r²SCAN, against HSE06's band edges gives vanadium substituting for aluminum in Ca3AlP3 (calcium aluminum phosphide) (space group P63/m) a donor ionization energy of 0.92 eV, an acceptor ionization energy ΔEA from the valence band edge of 1.63 eV and an ionisation energy of the defect's deepest level with respect to the closer band edge of 0.92 eV.
r2SCAN gives Li2CaBr4 (lithium calcium bromide) (space group C2/m) an E_form of -1.96 eV/atom.
r²SCAN+rVV10 predicts that CuHg2Be2GaTe6 (space group P21) has an average volume per atom of 27.5 Å³ per atom.
GW (G0W0 from r²SCAN) gives Cu2MoTe4 (copper molybdenum telluride) (space group I-42m) (start: r²SCAN) a calculated bandgap energy of 0.96 eV.
r²SCAN+rVV10 gives La2SbN (space group P4/nmm) a D_calc of 6.40 g/cc, a decomposition energy ΔEd (compound minus competing phases) of -39 meV atom⁻¹ and an energy of cohesion of 5.62 eV/atom.
r²SCAN+U gives MnTi2O6 (manganese titanium oxide) (space group C2/m) a net magnetic moment μ of 0.00 μB/atom.
r2SCAN predicts that intermetallic LiMnPd2 (space group Fm-3m) has an E_form of -0.48 eV/atom.
r2SCAN predicts that Zr4N5 (space group I4/m) has an area-weighted mean surface energy from the Wulff construction of 1.29 J/m^2, a fractional area of the dominant set of symmetry-equivalent faces on the Wulff polyhedron of 56 %, an equilibrium crystal shape (ECS) flatness of 1, an elongation of the equilibrium morphology of 1.02, an ECS sphericity of 0.86 and a formation energy of a 5 nm nanoparticle of -1.645 eV/atom.
r2SCAN predicts that the (123) face of K2HgCd2Te4 (potassium mercury cadmium telluride) (space group Ibam) has an E_surf of 0.21 J/m^2.
r²SCAN+rVV10 predicts that the (111) face of Eu3IrC4 (europium iridium carbide) (space group C2/m) has an E_surf of 0.89 J/m^2.
PBEsol gives intermetallic MgRhIn (space group F-43m) an average volume per atom of 20.0 Å³ per atom.
HSE06 predicts that BaSrSiO4 (space group P3) has a calculated bandgap energy of 6.03 eV.